Relaxed structures from a DFT study of Al on Hf's site next to W on Hf's site in HfO2 (P21/c)

They can include metastable forms, forms that only their symmetry keeps from distorting, and reference structures, such as a clean host or a free molecule. Many lattices were held, and may come from another functional. Learned potentials proposed many of the starting structures, and made any amorphous part.

A supercell with the defect (1 Al, 46 Hf, 96 O and 1 W atoms, charge -2, net moment 3 μB), relaxed in HSE06:
144
Lattice="-4.2489 10.3633 -5.2169 4.2489 10.3633 5.2169 11.0918 -5.1816 -5.2374" pbc="T T T"
Al 7.888 5.338 -8.757
O 6.281 6.428 -8.069
O 6.692 3.837 -7.718
O 6.63 8.998 -7.73
O 8.495 6.022 -7.066
O 3.399 6.086 -7.057
O 8.477 0.877 -7.045
O 8.463 11.233 -7.036
Hf 5.13 4.975 -6.806
Hf 5.084 10.143 -6.763
Hf 7.342 7.532 -6.376
Hf 7.308 2.375 -6.324
Hf 2.189 7.557 -6.304
O 8.959 -1.66 -6.015
O 3.91 3.49 -6.032
O 9.022 3.459 -6.015
O 9.03 8.645 -6.042
O -1.104 8.684 -6.016
O 3.902 8.655 -6.022
O 10.68 -3.747 -5.561
O 5.74 1.264 -5.351
O 10.829 1.265 -5.356
O 10.851 6.444 -5.356
O 5.757 6.458 -5.403
O 0.63 6.451 -5.331
O 0.623 11.623 -5.336
O 5.745 11.642 -5.346
O 10.816 11.657 -5.34
O 6.216 3.937 -5.114
O 1.157 9.118 -5.093
O 6.218 9.126 -5.125
O 8.052 6.893 -4.457
O 8.047 1.72 -4.423
O 2.951 6.882 -4.43
O -2.288 11.962 -4.408
O 2.937 12.092 -4.423
O 8.065 12.111 -4.422
Hf 9.803 -2.433 -4.176
Hf 4.645 2.813 -4.159
Hf 4.665 7.998 -4.163
Hf 9.755 7.999 -4.167
Hf 9.838 13.23 -4.161
Hf 9.765 2.803 -4.146
Hf -0.459 8.029 -4.12
Hf -0.567 13.118 -4.126
Hf 4.642 13.202 -4.129
Hf 6.891 0.208 -3.702
Hf 11.97 0.211 -3.709
Hf 1.75 5.397 -3.694
Hf 6.875 5.406 -3.72
Hf 11.991 5.4 -3.707
Hf 1.766 10.589 -3.701
Hf 6.881 10.611 -3.721
Hf 11.977 10.582 -3.717
Hf 6.871 15.769 -3.689
O 8.591 -0.881 -3.414
O 3.458 4.288 -3.395
O 8.581 4.303 -3.416
O -1.671 9.476 -3.383
O 3.481 9.49 -3.417
O 8.582 9.498 -3.429
O 3.438 14.686 -3.394
O 8.575 14.661 -3.414
O 5.314 6.514 -2.77
O 10.415 1.328 -2.736
O 5.321 1.353 -2.741
O 0.203 6.519 -2.721
O 10.402 6.518 -2.75
O 0.187 11.673 -2.729
O 5.308 11.714 -2.746
O 10.421 11.704 -2.739
O 5.301 16.891 -2.726
O 5.799 -1.33 -2.506
O 0.65 3.832 -2.496
O 10.891 3.843 -2.501
O 5.779 3.859 -2.496
O 0.671 9.029 -2.496
O 5.784 9.035 -2.513
O 10.884 9.032 -2.515
O 0.639 14.177 -2.495
O 5.757 14.237 -2.497
O 2.512 0.873 -1.842
O 7.613 0.882 -1.809
O 2.5 6.046 -1.809
O 7.623 6.068 -1.843
O 12.703 6.053 -1.842
O 2.506 11.243 -1.818
O 7.611 11.249 -1.828
O 2.424 16.467 -1.795
Hf 4.241 -0.193 -1.545
Hf 4.202 4.938 -1.513
Hf -0.908 4.953 -1.519
Hf 9.334 4.974 -1.543
Hf -0.897 10.135 -1.526
Hf 4.219 10.14 -1.533
Hf 9.328 10.158 -1.545
Hf -0.868 15.372 -1.539
Hf 4.13 15.385 -1.531
Hf 1.287 2.315 -1.073
Hf 6.429 2.391 -1.08
Hf 11.579 2.382 -1.077
Hf 1.321 7.548 -1.081
Hf 6.437 7.554 -1.11
Hf 11.553 7.56 -1.098
Hf 1.313 12.738 -1.092
Hf 6.436 12.763 -1.101
W 1.369 18.094 -0.855
O 2.999 3.447 -0.769
O 8.139 3.493 -0.793
O 13.295 3.487 -0.798
O 3.033 8.648 -0.804
O 8.149 8.653 -0.82
O 3.023 13.835 -0.798
O 4.885 6.447 -0.176
O 9.976 6.443 -0.129
O 4.88 11.622 -0.15
O 5.302 3.917 0.121
O 10.458 3.939 0.109
O 0.225 3.952 0.114
O 0.236 9.106 0.119
O 5.346 9.102 0.097
O 10.447 9.114 0.1
O 0.237 14.303 0.113
O 5.337 14.297 0.113
O 0.274 19.709 0.219
O 2.037 6.896 0.789
O 7.177 6.899 0.774
O 12.283 6.9 0.78
O 2.071 12.075 0.79
O 7.186 12.082 0.77
O 2.121 17.22 0.856
Hf 3.778 7.975 1.101
Hf 8.887 7.991 1.069
Hf 3.788 13.17 1.076
Hf 5.953 5.432 1.537
Hf 6.009 10.558 1.507
O 2.533 4.242 1.833
O 2.591 9.477 1.813
O 7.743 9.503 1.784
O 2.592 14.647 1.82
O 4.274 6.372 2.318
O 4.463 11.671 2.428
O 4.903 9.008 2.71
Hf 3.381 10.167 3.703
